When Ge2N2O (phase not stated) is measured, the refractive index is 1.8 (film, GeO2 layer nitrided by long ammonia anneal). When Ge2N2O [Cmc21] (+3% [010] uniaxial strain, lateral dimensions fixed) is calculated with HSE06+BSE, the refractive index at 589 nm with excitons is 2.083. We ran HSE06+BSE on Mg3Te2S [Cc] (P = 1.5 GPa) and found that its refractive index at 589 nm with excitons is 2.583. In the lab, ZrO2 (tetragonal, P42/nmc) shows a refractive index of 2.05 (film, visible region, approximate). We ran HSE06+BSE on ZrO2 [P42/nmc] (P = 10 GPa) and found that its refractive index at 589 nm with excitons is 2.347. When unstrained MgSe (phase not stated) is measured, the refractive index is 2.42 (at 589 nm). We ran HSE06+BSE on wurtzite MgSe [P63mc] (-0.75% biaxial strain in the (11-20) plane) and found that its refractive index at 589 nm with excitons is 2.435. In experiments on GaN (F-43m), the refractive index is 2.5 (zincblende, at 413 nm). When zinc blende GaN is calculated with HSE06+BSE, the refractive index at 589 nm with excitons is 2.511. When FrLuS2 [P63/mmc] is calculated with HSE06+BSE, the refractive index at 589 nm with excitons is 2.446. When monoclinic CaSi2O5 is calculated with HSE06+BSE, the refractive index at 589 nm with excitons is 1.823. In experiments on unstrained ZnSiO3 (amorphous), the refractive index is 1.65 (at 589 nm). We ran HSE06+BSE on ilmenite-type ZnSiO3 [R-3] (-2.25% uniaxial strain along [1-100], other dimensions held) and found that its refractive index at 589 nm with excitons is 1.916. We ran HSE06+BSE on CdCN2 [R-3m] and found that its refractive index at 589 nm with excitons is 2.126. In experiments on Ga2O3 (C2/m), the refractive index is 1.93. We ran HSE06+BSE on Ga2O3 [R-3] and found that its refractive index at 589 nm with excitons is 2.087. When lithium niobate-type ZnGeO3 (uniaxial [11-20] strain of +2%) is calculated with HSE06+BSE, the refractive index at 589 nm with excitons is 2.070. When TlSnBr3 [R-3] is calculated with HSE06+BSE, the refractive index at 589 nm with excitons is 2.678.